- reactant complex of the gas-phase abstraction Ir(EtCp)(cod) + CH3 → Ir(cyclo[C(CHCH3)CHCHCHCH])(cod) + CH4, doublet; cod: 1,5-cyclooctadiene: ωB97M-V//ωB97X-D3(BJ) (remark: not checked against measurements) relative enthalpy at 298 K (vs. separated reactants) -3.6 kJ mol⁻¹
- reactant complex of the gas-phase ligand exchange Pt(MeCp)(CH3)3 + AlCl3 → Pt(CH3)3Cl + Al(MeCp)Cl2, S = 0: PBE0-D3(BJ)//ωB97X-D3(BJ) (remark: not checked against measurements) relative enthalpy at 298 K (vs. separated reactants) -78.4 kJ mol⁻¹
- reactant complex of the gas-phase reaction HfCpCl3 + SiH(NH2)3 → HfHCpCl2 + SiCl(NH2)3, singlet; second reactant: a molecular model of a hydride on nitride; surface modeled: silicon nitride: r2SCAN-D4//ωB97X-D3(BJ) (remark: not checked against measurements) relative enthalpy at 298 K (vs. separated reactants) -60.3 kJ mol⁻¹
- product complex for the gas-phase silylation reaction RhCl(PF₃)₂ + Si₂H₆ → Rh(SiH₃)(PF₃)₂ + SiH₃Cl, multiplicity = 1: PBE0-D3(BJ)//ωB97X-D3(BJ) (remark: not checked against measurements) relative enthalpy at 298 K (vs. separated reactants) -144.2 kJ mol⁻¹
- the reactant complex of the gas-phase abstraction MoOF4 + CH3 → MoOF3 + CH3F, doublet: r2SCAN-D4//ωB97X-D3(BJ) (remark: not checked against measurements) relative enthalpy at 298 K (vs. separated reactants) -22.4 kJ mol⁻¹
- precursor complex in the gas-phase ligand metathesis of TaF$_5$ with SiH(CH$_3$)$_3$ giving TaHF$_4$ and SiF(CH$_3$)$_3$, S = 0: r2SCAN-D4//ωB97X-D3(BJ) (remark: not checked against measurements) relative enthalpy at 298 K (vs. separated reactants) -44.7 kJ mol⁻¹
- product complex of the gas-phase protolysis RuCp2 + HI → RuCpI + CpH, S = 0: PBE0-D3(BJ)//ωB97X-D3(BJ) (remark: not checked against measurements) relative enthalpy at 298 K (vs. separated reactants) 7.7 kJ mol⁻¹
- product complex of the gas-phase reaction Ru(C2H5)Cp(CO)2 + SiCl(OSiH3)3 → RuCpCl(CO)2 + Si(OSiH3)3(CH2CH3), singlet; second reactant: a molecular model of a chloride; surface modeled: silica: PBE0-D3(BJ)//ωB97X-D3(BJ) (remark: not checked against measurements) relative enthalpy at 298 K (vs. separated reactants) -32.8 kJ mol⁻¹
- pre-reaction complex of the gas-phase oxidative addition IrH(CO)$_3$ + NH$_3$ → IrH$_2$(NH$_2$)(CO)$_3$, S = 0: r2SCAN-D4//ωB97X-D3(BJ) (remark: not checked against measurements) relative enthalpy at 298 K (vs. separated reactants) -47.0 kJ mol⁻¹
- reactant complex of the gas-phase ligand exchange Rh(acac)3 + AlH3 → RhH(acac)2 + AlH2(acac), singlet; acac: acetylacetonate: PW6B95-D3(BJ)//ωB97X-D3(BJ) (remark: not checked against measurements) relative enthalpy at 298 K (vs. separated reactants) -97.0 kJ mol⁻¹
- product complex of the gas-phase reaction Ru(cyclo[CHCHCHCHN])(EtCp) + SiH(NH2)3 → RuH(EtCp) + Si(NH2)3(cyclo[NCHCHCHCH]), singlet; second reactant: a molecular model of a hydride on nitride; surface modeled: silicon nitride: PW6B95-D3(BJ)//ωB97X-D3(BJ) (remark: not checked against measurements) relative enthalpy at 298 K (vs. separated reactants) 35.0 kJ mol⁻¹
- reactant complex of the gas-phase reaction Mo(cyclo[CH2CHCHCHCHCHCH])(CO)2 + Si(OH)2(OSiH3)2 → MoH(cyclo[CH2CHCHCHCHCHCH])(OSi(OH)(OSiH3)2)(CO)2, singlet; second reactant: a molecular model of a geminal silanol; surface modeled: silica: ωB97M-V//ωB97X-D3(BJ) (remark: not checked against measurements) relative enthalpy at 298 K (vs. separated reactants) -119.5 kJ mol⁻¹